With HSE06 with spin-orbit coupling, we obtain for TeF4 (tellurium tetrafluoride) (P212121, No. 19) a bandgap calculated using HSE06 with SOC of 5.71 eV, a VBM spin splitting (HSE06) of 12 meV, a HSE06 spin splitting at the conduction band minimum of 54 meV, a Rashba parameter at the conduction band minimum (HSE06) of 0.27 eV Å, a uniaxial spin fraction at the CB edge (HSE06) of 100 % and a HSE06 overall share of conduction-band-edge spins along a single axis of 100 %.